We ran HISS on oxygen interstitial near the heterointerface of an amorphous SiO₂ film on amorphous InGaZnO₄ (2.9 Å into the amorphous InGaZnO4 from interface 2, bonded to 2 O + 1 Zn at charge +2, bonded to 1 In + 1 Si + 2 Zn at charge -2) (remark: one site in one model; its depth differs with its charge; the same calculation in HSE06 missed its lab check) and found that its E_t − E_v (+2/+1), a-InGaZnO₄ is 1.11 eV and its E_t − E_v (+1/0), a-InGaZnO₄ is 1.60 eV.